Computed values

crystal & symmetry & functional & modulus of rigidity [GPa] & Young's modulus (Y) [GPa] & Poisson ratio & volumetric mass density [g/cm^3] & modulus of hydrostatic compression [GPa] & universal elastic anisotropy index & experiment \\
\hline
antiperovskite Tb$_3$AlC & - & r2SCAN & 65.3 & 154 & 0.18 & 7.26 & 81.3 & 0.03 & - \\
C$_{10}$H$_{13}$O$_{11}$Pr & P$\bar{1}$ & r²SCAN+rVV10 & 12.0 & 31.5 & 0.31 & 2.28 & 24.7 & 2.2 & - \\
Ga$_2$SbOCl$_7$ & P2$_1$/m & r²SCAN+rVV10 & 6.4 & 16.0 & 0.25 & 3.00 & 10.2 & 0.75 & - \\
Pd7BiTe2 & I4/mmm & r2SCAN & 19.0 & 54.2 & 0.43 & 10.6 & 122 & 3.7 & - \\
Pr$_3$Cu$_4$Sn$_4$ & Immm & r2SCAN & 52.2 & 129 & 0.24 & 7.84 & 81.4 & 0.15 & - \\
Hf2NiCu3 & P4mm & r2SCAN & 60.7 & 161 & 0.33 & 11.5 & 155 & 1.3 & - \\
La$_6$NiGe$_2$S$_{14}$ & P3 & r2SCAN & 32.5 & 83.2 & 0.28 & 4.56 & 63.1 & 0.11 & La6NiGe2S14 (hexagonal, P63): density = 4.626 g/cm³ (calculated from X-ray cell) \\
YRuF$_6$ & R$\bar{3}$ & r2SCAN & 17.0 & 34.1 & 0.00 & 4.12 & 7.4 & 7.5 & - \\
C$_4$H$_4$ClCuN$_2$S & P$\bar{1}$ & r²SCAN+rVV10 & 9.0 & 23.5 & 0.31 & 2.30 & 17.4 & 2.0 & - \\
Ni$_4$AuZn$_5$ & P4/mmm & r2SCAN & 49.9 & 135 & 0.36 & 10.1 & 158 & 1.9 & - \\
MnAu6 & P4/mmm & r2SCAN & 28.9 & 80.5 & 0.39 & 15.8 & 127 & 1.3 & - \\
Sc$_2$HfCo$_3$ & P4/mmm & r2SCAN & 74.2 & 184 & 0.24 & 7.88 & 118 & 0.03 & - \\
Ca$_2$Ag$_2$In & C2/c & r2SCAN & 18.7 & 49.7 & 0.33 & 5.45 & 47.4 & 0.31 & - \\
InTeBr & P2$_1$/c & r²SCAN+rVV10 & 8.8 & 22.6 & 0.29 & 5.14 & 15.8 & 1.6 & - \\
AgVO$_3$·H$_2$O & Pnma & r²SCAN+rVV10 & 15.4 & 39.2 & 0.27 & 4.01 & 21.9 & 3.6 & - \\
Zr$_3$PdPt$_2$ZnIn$_2$ & Amm2 & r2SCAN & 64.7 & 169 & 0.31 & 10.5 & 144 & 0.27 & - \\
La$_2$Cu$_3$Si & Fmmm & r2SCAN & 22.7 & 62.0 & 0.37 & 6.48 & 76.2 & 0.28 & - \\
PdAgZn14 & P4/mmm & r2SCAN & 23.6 & 65.8 & 0.39 & 8.27 & 101 & 0.25 & - \\
YPd$_2$Al$_5$ & Immm & r2SCAN & 51.5 & 134 & 0.30 & 5.11 & 108 & 0.12 & - \\
Ca$_2$PdAuN & P4/mmm & r2SCAN & 41.1 & 105 & 0.28 & 6.93 & 77.5 & 0.63 & - \\
Co$_2$CuGe$_2$ & Pmma & r2SCAN & 91.5 & 234 & 0.28 & 8.62 & 175 & 0.10 & - \\
Mg$_8$In$_3$ & C2/m & r2SCAN & 21.1 & 54.6 & 0.30 & 3.63 & 44.5 & 0.06 & - \\
Y$_5$Si$_3$H & P6$_3$/mcm & r2SCAN & 61.0 & 146 & 0.20 & 4.52 & 79.7 & 0.07 & - \\
BaMg2Au2Sn2 & R-3m & r2SCAN & 25.5 & 66.2 & 0.30 & 7.73 & 52.7 & 3.7 & - \\
Cd$_5$Te$_4$S & R3m & r²SCAN+rVV10 & 13.8 & 37.5 & 0.36 & 5.63 & 45.0 & 1.1 & - \\
Sr$_2$ScAsO$_6$ & Fm$\bar{3}$m & r2SCAN & 113 & 279 & 0.23 & 5.45 & 172 & 0.00 & - \\
Cr$_3$Ti$_3$Nb$_2$O$_{16}$ & P1 & r²SCAN+U & 61.5 & 158 & 0.28 & 4.44 & 119 & 0.57 & - \\
Sr$_4$MgTi$_3$O$_{12}$ & Im$\bar{3}$m & r2SCAN & 87.2 & 220 & 0.26 & 4.84 & 156 & 0.08 & - \\
vacancy-ordered double perovskite rubidium hexaiodopalladate & - & r²SCAN+rVV10 & 6.9 & 18.3 & 0.32 & 5.00 & 16.6 & 1.1 & - \\
Nb$_5$Mo$_4$Fe & P4/mmm & r2SCAN & 71.9 & 194 & 0.35 & 9.19 & 210 & 0.83 & - \\
TiPt$_{12}$Ga$_3$ & P4/mmm & r2SCAN & 85.3 & 229 & 0.34 & 18 & 242 & 0.15 & - \\
LaYRh$_4$In$_2$ & P$\bar{6}$m2 & r2SCAN & 33.2 & 90.5 & 0.36 & 9.02 & 109 & 0.10 & - \\